Simulation summary

At the MS2 level, SnCs2BrClI4 in I4mm (remark: doubtful) shows a reciprocal of the direction-averaged inverse hole effective mass of 0.869 m₀.

At the PBE level, Rb2PdCl6 in Fm-3m (on the lattice of Cs2PdCl6) (remark: doubtful) shows a reciprocal of the direction-averaged inverse hole effective mass of 2.447 m₀.

At the r²SCAN level, SnSiO4 in C2 (remark: doubtful) shows a reciprocal of the direction-averaged inverse hole effective mass of 6.628 m₀.

At the PBEsol level, AlGa2InS6 in R3 shows a reciprocal of the direction-averaged inverse hole effective mass of 0.614 m₀.

At the PBE level, Al3Ga2As5 in R3m ((10-10) in-plane biaxial strain of -1.5%) shows a reciprocal of the direction-averaged inverse hole effective mass of 0.152 m₀, an elastic strain energy of 4.773 meV/atom and an average of the two in-plane principal stresses (tension taken as positive) of -2.142 GPa.

At the MS2 level, Pb4SSe2Te in Pm shows a reciprocal of the direction-averaged inverse hole effective mass of 0.193 m₀.

At the TPSS level, Zr2MgO5 in Cmcm (remark: doubtful) shows a reciprocal of the direction-averaged inverse hole effective mass of 1.196 m₀.

According to r²SCAN, InAl5As6 in P31m has a reciprocal of the direction-averaged inverse hole effective mass of 0.292 m₀.